At the r2SCAN level, an O atom (bonded to 2 In and 2 Zn; 3.21 Å from the defect) at interstitial H (charge -1; as a hydroxyl; nearest metals Zn at 2.4 Å, Zn at 2.6 Å, In at 2.8 Å, In at 2.8 Å and In at 2.9 Å) in amorphous InGaZnO4 (remark: such values missed their lab check; a learned potential made the glass; it may ionize in a larger cell; metals trap two of the electrons, and in HSE06 such forms are almost never as stable as charge +1) shows a nuclear quadrupole coupling constant C_Q of ¹⁷O of -3.68 MHz and an electric-field-gradient (EFG) asymmetry η of 0.55.